{"formula": "isolated Mo adatom on Rh(111) at an A step (square microfacet)", "xc": "DFT-PBEsol", "remark": "the same calculation in r2SCAN+rVV10 missed its lab check on metal adatoms; the adatom is metastable, as it's lower once it enters or rearranges the surface", "adsorption energy of the adatom attached to the step from the lower terrace, free-atom reference (negative = bound) [eV]": -6.955}